Computed values

With PBEsol+DMFT, we obtain for OsRuAs4 (P2/m) a largest lasting moment of a d shell in the paramagnet of 0.000 μB and a largest instantaneous moment of a d shell of 1.418 μB.
With vdW-DF-cx, we obtain for CoSi (R-3m) a density of states within about 0.2 eV of the Fermi level of 0.755 states/eV per atom and a mean Fermi velocity of 3.479 10⁵ m/s.